DFT results

Pb4Sn3S7 [Imm2] / r²SCAN / cell parameter a: 4.175 Å / unit-cell parameter b: 5.911 Å / unit cell dimension c: 29.25 Å
SnPtO4 [C2/m], sheet, 1L / optB86b-vdW (remark: doubtful: it includes the strain energy of another functional's geometry) / formation energy: -1.07 eV atom⁻¹
NiCu2Si [I-4m2], (100) face, film 9.0 angstroms in thickness / PBEsol / WF: 4.80 eV
Ni4CoAu2In3 [Pm] / HSE06 / DOS near EF (about ±0.4 eV): 0.393 states/eV per atom / spin polarization near EF: -6.42 % / largest on-site spin moment: 2.046 Bohr magnetons / formation energy referenced to the P2/m phases of Ni4Au3In3 and Ni4Co3In3: 27.47 meV atom⁻¹
cubic indium(III) nitride, Re(In) defect, 1-in-16 replacement / PBE0 / calculated widest band gap in the vicinity of the Fermi level: 0.338 eV / calculated HOMO-LUMO gap: 0.000 eV [observed: undoped InN (zincblende, F-43m): band gap = 0.61 eV (direct)]
ordered Sn0.5Si0.5C [R3m] / r²SCAN / DOS near EF (about ±0.4 eV): 0.073 states/eV per atom
Ta4W3 [R-3m], Nb(Ta) defect (next to 5 Ta and 3 W), 1-in-16 replacement / PBEsol / substitutional energy: -0.02 eV
ordered HgSe0.2Te0.8 [I-4], (100) face, film 5.1 angstroms in thickness / PBEsol / E_vac − E_VBM: 5.15 eV
K3LaBr6 [R-3], (11-20) surface, 8.2 Å film / PBEsol / calculated smallest direct gap: 3.741 eV
MgHgSn2As4 [I-4], Pb(Sn) defect (site 1 of 2), 1-in-8 replacement / r²SCAN / cell parameter a: 6.138 Å / unit cell dimension c: 12.01 Å / avg. dopant–NN distance (4 neighbors): 2.713 Å / relative change in volume per atom: 0.758 %
Ti3GaC [C2/m], (110) face, film 11.8 angstroms in thickness / r²SCAN / DOS near EF (about ±0.2 eV): 0.708 states/eV per atom
Ca5As4P4 [C2/m], (010) face, film 18.1 angstroms in thickness / r2SCAN-L (remark: doubtful: it includes the strain energy of another functional's geometry) / surface formation energy: 0.62 J/m²
thortveitite (scandium disilicate) [C2/m], Re(Sc) defect, 1-in-8 replacement / r²SCAN / substitutional energy: 8.93 eV
Pt4AgCu5, (101) film, ~8 Å thick ({501} of the parent tetragonal lattice), outermost Cu replaced by Co / r²SCAN / net spin moment: 0.15 μB per atom
Mg4Sb2N [I4/mmm] / r2SCAN+D4 / calculated energy band gap: 0.00 eV
ScAuGa [P6_3/mmc] / PET-OMat-S (machine-learned potential) / Voigt–Reuss–Hill shear modulus: 45.17 GPa / Young's modulus (Voigt–Reuss–Hill average): 117.7 GPa / elastic tensor component C11: 205.7 GPa / elastic tensor component C12: 91.75 GPa / elastic tensor component C13: 57.04 GPa / elastic tensor component C33: 120.5 GPa